Calculated properties

zinc-blende Si₀.₅Ge₀.₅, substitutional rhenium on the silicon site, ordered alloy, lowest-energy configuration for each charge state by DFT-HSE06 (remark: not checked against measurements) => relaxation volume in charge state +1 with the Fermi level at the valence band maximum 4.8 Å³, relaxation volume (charge state +1, electron reservoir at the CBM) 2.0 Å³, formation energy shift per percent of tensile biaxial (001) strain, q = +1, at EF = EV -33 meV/%, dE_f/dε (uniaxial stress ∥ [110], tensile ε > 0, q = +1, EF = E_VBM) -16 meV/%
Ge-I, bismuth at a substitutional site, lowest-energy configuration for each charge state by DFT-HSE06 => relaxation volume in charge state +1 with the Fermi level at the valence band maximum 17.1 Å³, relaxation volume (charge state +1, electron reservoir at the CBM) 25.2 Å³, formation energy shift per percent of tensile biaxial (001) strain, q = +1, at EF = EV -100 meV/%, dE_f/dε (uniaxial stress ∥ [110], tensile ε > 0, q = +1, EF = E_VBM) -49 meV/%